Within vdW-DF, an Ir2ZrSi(001) slab (Cmcm) (6.9-Å-thick slab) is found to have a vacuum work function of 3.76 eV.
Within r2SCAN+D3(BJ)-ATM, the (11-20) surface of Y2LuScO6 (P-6m2) (3.6 Å film) is found to have a VBM depth below vacuum of 5.53 eV.
a MnInF3(100) slab (Ama2) (8.1-Å-thick slab) was studied in DFT (PBEsol) (remark: not the ground state), where its total magnetic moment per atom equals 1.00 μ_B/atom.
Within DFT (PBEsol), a neutral Li interstitial (Li_i) in Zr2Hf2S5Se3 (P3m1) (36-site supercell) (remark: doubtful) is found to have a total magnetization of the cell of 0.137 μB and a largest local magnetic moment (spin contribution) of 0.033 μB.
Substitutional Al on the Si site (Al_Si) (next to 4 Nb, 9 Si and 1 Ti) in Nb2TiSi6 (C222) (on 1 of 24 sublattice sites) was studied in r2SCAN meta-GGA, where its substitution energy E_sub equals 0.26 eV.
Within r2SCAN+SOC, a neutral Sb vacancy in TaPd9Sb2 (P4/mmm) (24-atom cell, from the pure elements) (remark: doubtful: it includes the strain energy of another functional's geometry) is found to have a formation enthalpy of 1.52 eV.
a calcium difluoride(311) slab (Fm-3m) (6.5-Å-thick slab) was studied in DFT (PBEsol), where its VBM depth below vacuum equals 8.08 eV. Experiment gives CaF2 (Fm-3m) an ionisation energy of 11.96 eV (printed as work function, counted from valence band top).
Within vdW-DF-cx, the (010) surface of PtBi2 (Pnnm) (10.2 Å film) is found to have an electronic density of states near the Fermi level (within about 0.2 eV) of 0.502 states/eV per atom.
A neutral O interstitial (O_i) in Ga6Ta10C (P-31m) (34-site supercell, all Δμ = 0 relative to the elemental phases) was studied in DFT (PBEsol), where its formation enthalpy equals -3.21 eV.
The (110) surface of Cs2NaCrF6 (Fm-3m) (12.2 Å film) was studied in r2SCAN+rVV10, where its VBM depth below vacuum equals 5.16 eV.
an Ag3RbSe2(110) slab (C2/m) (8.3-Å-thick slab) was studied in DFT (PBEsol), where its VBM depth below vacuum equals 4.14 eV.
The (110) surface of Zn2SnSiN4 (Pmn21) (8.4 Å film) was studied in TASK, where its electron affinity (EA) equals 3.15 eV.
a NiPdF6(11-20) slab (R-3) (12.3-Å-thick slab) was studied in DFT (PBEsol), where its VBM depth below vacuum equals 8.12 eV.
Within r2SCAN meta-GGA, P substituting for As (site 4 of 6) in BaAs2 (Pc) (1 in 24) is found to have a substitution energy E_sub of 0.07 eV.
GaNiLu2 (P4/mmm) was studied in DFT (PBEsol), where its electronic density of states near the Fermi level (within about 0.4 eV) equals 0.542 states/eV per atom.
Within HISS, substitutional Pd on the Rh site (Pd_Rh) (site 1 of 2) in Pt7Rh4Ru (P-3m1) (6.25% Pd-doped) (remark: doubtful: the cells may differ in a second way, such as a distortion that only some of them made, so their differences needn't come from the stated change) is found to have an electronic density of states near the Fermi level (within about 0.4 eV) of 0.935 states/eV per atom.